We ran HSE06 on a two-dimensional crystal of CrSCl (2L, θ = 180°, Cl atop Cr) (remark: doubtful) and found that its ionisation energy is 7.88 eV.